DFT results

[r2SCAN meta-GGA] cubic GaV₆Ti (F4₁32): volume = 14.0 Å³ per atom
[r2SCAN meta-GGA] monoclinic USmNaO₅ (P2₁/c): volume = 14.3 Å³ per atom
[r2SCAN meta-GGA] monoclinic SnPb₃AuKRbCs (Pc): volume = 40.7 Å³ per atom
[r2SCAN meta-GGA] FeIn2Si (P21): volume = 19.1 Å³ per atom